Ti3Ir (space group Immm), neutral Ti-on-Ir antisite, 36-atom cell, Ti-rich / HSE06 (remark: doubtful: it includes the strain energy of another functional's geometry) / energy of formation 0.48 eV